Zr3GeO8 [No. 121], W(Ge), 1 out of 4
functional: r2SCAN+D3(BJ)
substitution energy: 1.21 eV